{"compound": "AlN(10-10) with NH2 and H coadsorbed one per site on all first-layer Al and N atoms respectively", "system": "band of the Al-N stretch of NH2 bonded to Al (2 modes per cell) at the reacting site after the step N-H* + Hf(NMe2)4 → N-Hf(NMe2)3* + HNMe2, 0.9 nm² supercell", "method": "r2SCAN+rVV10", "remark": "noisy force constants; the product may have lower forms", "Cartesian interatomic force constant along the bond [eV/Å²]": 15.6}